Simulation summary

Calculations on an N atom (in H2HfI2N; bonded to 2 H and Hf; accepting an H bond from O) of the adsorbed product of the step O-HfI3* + NH3 → O-HfI2(NH2)* + HI (earlier: HfI4 binds at O-H and loses I as HI) on silanol-terminated SiO₂ (α-cristobalite, (101) face) with 4.9 single ≡Si–OH sites per nm² (coverage 0.61 per nm²) with PBEsol ΔSCF on r²SCAN+rVV10 geometries (remark: not checked against measurements; the product may have lower forms) yield a core-level N 1s binding-energy shift (relative to N bonded to 3 H in gaseous NH3) of -1.64 eV.
With RPBE, we obtain for Cu in Fm-3m (under a constant hydrostatic pressure of 8 GPa, in tension along [100], other stresses relaxed, stress and strain counted from the hydrostatic state) (remark: past the first instability in r2SCAN) a true tensile stress (at 25% tensile strain) of 25.2 GPa, a true tensile stress (at 27.5% tensile strain) of 26.7 GPa, a true tensile stress (at 30% tensile strain) of 27.9 GPa, a true tensile stress (at 32.5% tensile strain) of 28.8 GPa, a true tensile stress (at 35% tensile strain) of 29.4 GPa and a true tensile stress (at 37.5% tensile strain) of 29.7 GPa.